Crystal, System, Method, Remark, Result
reaction AlH2(EtCp)* → AlH2* + (EtCp)* on Al/Ni-terminated NiAl(110), -, rev-vdW-DF2, "the saddle has no imaginary mode on a rigid slab; the barrier may be far too high, as the path may not begin at the reactant's lowest pose; DFT didn't follow the whole path; the saddle is mainly another motion than the bond's breaking", Al-C bond length in the transition state (breaking bond) 2.90 Å; net Bader charge of the adsorbate at the transition state -0.21 e; ZPVE correction to the forward barrier height -0.04 eV
reaction Al(C2H5)(Cp)* → Al(C2H5)* + (Cp)* on Al-terminated RuAl(100), -, rev-vdW-DF2, "the barrier may be too low, as DFT didn't follow the whole path", "Al-C bond length in the transition state (breaking bond) 3.20 Å; ν‡ (magnitude of the imaginary frequency, fixed slab) 32 cm⁻¹; net Bader charge of the adsorbate at the transition state -2.28 e; ZPVE correction to the forward barrier height -0.04 eV"
elementary step Ta(CH3)3Cl* + Al(CH3)2Cl2* → Ta(CH3)4Cl* + Al(CH3)Cl2* on Al-terminated Al3Ta(110), -, rev-vdW-DF2, "the saddle is only one stage's, and another may be higher; DFT didn't follow the whole path", "Al-C bond length in the transition state (breaking bond) 3.54 Å; dTS(Ta-C), forming bond 2.28 Å; ν‡ (magnitude of the imaginary frequency, fixed slab) 21 cm⁻¹; net Bader charge of the adsorbate at the transition state -2.07 e; ZPVE correction to the forward barrier height 0.08 eV"
the reaction Al(CH3)2Cl2* + Rh(PF3)2* → Rh(CH3)(PF3)2* + Al(CH3)Cl2* on Al/Rh-terminated RhAl(110), -, rev-vdW-DF2, -, "Al-C bond length in the transition state (breaking bond) 3.42 Å; dTS(C-Rh), forming bond 2.20 Å; ν‡ (magnitude of the imaginary frequency, fixed slab) 35 cm⁻¹; net Bader charge of the adsorbate at the transition state -1.06 e; ZPVE correction to the forward barrier height 0.00 eV"
breakdown of surface-bound AlH(CH3)2 to adsorbed AlH(CH3) and CH3 fragments on Al-terminated θ-CuAl2(001) already covered by 2.2 × 10¹⁴ acac ligands/cm², "1.83 nm² cell, acac: acetylacetonate", rev-vdW-DF2, the layer has a lower arrangement that the search missed; the surface itself rearranges; counts from the reactant's rearranged layer, "Al-C bond length in the transition state (breaking bond) 2.58 Å; ν‡ (magnitude of the imaginary frequency, fixed slab) 84 cm⁻¹; net Bader charge of the adsorbate at the transition state -0.49 e; ZPVE correction to the forward barrier height -0.01 eV"
surface reaction AlH(CH3)2Cl* + TiCl3* → Ti(CH3)Cl3* + AlH(CH3)Cl* on the Al-terminated γ-TiAl(110) surface, -, rev-vdW-DF2, -, "Al-C bond length in the transition state (breaking bond) 2.24 Å; dTS(C-Ti), forming bond 3.04 Å; ν‡ (magnitude of the imaginary frequency, fixed slab) 110 cm⁻¹; net Bader charge of the adsorbate at the transition state -2.73 e; ZPVE correction to the forward barrier height 0.03 eV"